{"compound": "Ca3Tl3Se2SCl3", "space_group": "Cm", "method": "DFT-HSE06", "remark": "doubtful: it includes the strain energy of another functional's geometry", "formation energy referenced to the R3m phases of CaTlSeCl and CaTlSCl [meV/atom]": -0.279}